Calculations on one impact of a neutral 15 eV Ar atom on (100) surface of silicon, initially bare with p(2×2) buckled dimers, after addition of 13.5 fluorine atoms per square nanometer (incident along the normal, aimed at a point 0.1 Å from the highest atom, which is F, on a line that passes 0.10 Å from F 1.0 Å above the top and 1.01 Å from Si 0.2 Å below the top, slab at 0 K) with r2SCAN+rVV10 on r2SCAN geometries (remark: not checked against measurements; one trajectory, not a mean) yield a net impact-induced energy change after slab relaxation, counting departed species at rest and taking the unimpacted slab plus free projectile as zero of 3.58 eV.

With RPBE on r2SCAN geometries, we obtain for one impact of a neutral 5 eV Cl atom on clean m-HfO2(-111) (incident along the normal, on a line that passes 0.80 Å from O 1.2 Å below the top and 1.59 Å from Hf 1.2 Å below the top, slab at 0 K) (remark: not checked against measurements; one trajectory, not a mean) a long-term energy change, relaxed Cl-bearing slab and sputtered species at rest, relative to the intact slab plus the free Cl projectile of -0.90 eV.